Computed values

gas-phase reaction GeF4(AsH3) → GeF4 + AsH3 by ωB97M-V//PBE0-D3(BJ) (remark: not checked against measurements; a ligand is only loosely held) -> BDE at 298 K 6.9 kJ/mol, Gibbs free energy of reaction at 298 K and 1 bar -24 kJ/mol, Gibbs free energy of reaction at 500 K and 1 bar -48 kJ/mol, Gibbs free energy of reaction at 700 K and 1 bar -73 kJ/mol
gas-phase reaction SrF2 → SrF + F by ωB97M-V//PBE0-D3(BJ) (remark: not checked against measurements) -> BDE at 298 K 575.8 kJ/mol, Gibbs free energy of reaction at 298 K and 1 bar 542 kJ/mol, Gibbs free energy of reaction at 500 K and 1 bar 519 kJ/mol, Gibbs free energy of reaction at 700 K and 1 bar 495 kJ/mol
gas-phase reaction B(OH) → B + OH by PBE0-D3(BJ) (remark: not checked against measurements) -> BDE at 298 K 649.1 kJ/mol, ΔS(298 K, 1 bar) for the reaction 118 J/(mol K)
gas-phase reaction CoCl2(tmeda) → CoCl2 + tmeda, tmeda: tetramethylethylenediamine by r2SCAN-D4//PBE0-D3(BJ) (remark: not checked against measurements) -> BDE at 298 K 209.6 kJ/mol
gas-phase reaction LuI3 → LuI2 + I by PBE0-D3(BJ) (remark: not checked against measurements) -> BDE at 298 K 362.7 kJ/mol, ΔS(298 K, 1 bar) for the reaction 139 J/(mol K)
gas-phase reaction Zr(OMe)3(OEt) → Zr(OMe)2(OEt) + OMe by CCSD(T)//PBE0-D3(BJ) (remark: not checked against measurements) -> BDE at 298 K 472.2 kJ/mol
the gas-phase reaction Nb(vinyl)F4 → NbF4 + vinyl by PBE0-D3(BJ) (remark: not checked against measurements) -> BDE at 298 K 259.1 kJ/mol, ΔS(298 K, 1 bar) for the reaction 178 J/(mol K)
gas-phase reaction Li(guan) → Li + guan, guan: N,N'-diisopropyl-2-dimethylamidoguanidinato by CCSD(T)//PBE0-D3(BJ) (remark: not checked against measurements; the program warned about an electronic state) -> BDE at 298 K 386.9 kJ/mol
gas-phase reaction SnCl3(OMe) → SnCl3 + OMe by r2SCAN-D4//PBE0-D3(BJ) (remark: not checked against measurements) -> BDE at 298 K 271.9 kJ/mol
the gas-phase reaction ZnCl2(NH2Me) → ZnCl2 + MeNH2 by r2SCAN-D4//PBE0-D3(BJ) (remark: not checked against measurements) -> BDE at 298 K 98.3 kJ/mol
gas-phase reaction P(OH)3 → P(OH)2 + OH by PBE0-D3(BJ) (remark: not checked against measurements) -> BDE at 298 K 424.5 kJ/mol, ΔS(298 K, 1 bar) for the reaction 165 J/(mol K)
gas-phase reaction AlCl(NH2)2 → Al(NH2)2 + Cl by ωB97M(2)//PBE0-D3(BJ) (remark: not checked against measurements) -> BDE at 298 K 508.3 kJ/mol